At the r2SCAN + transition-state theory level, interstitial H in amorphous In-Ga-Zn oxide (In:Ga:Zn = 4:1:1) (174-atom sample no. 3) (remark: a learned potential made the glass; not checked against measurements) shows a kinetic isotope effect for diffusion, DH/DD, at 100 °C of 1.1, a kinetic isotope effect for diffusion, DH/DD, at 200 °C of 1.1, a kinetic isotope effect for diffusion, DH/DD, at 300 °C of 1.2 and a kinetic isotope effect for diffusion, DH/DD, at 400 °C of 1.3.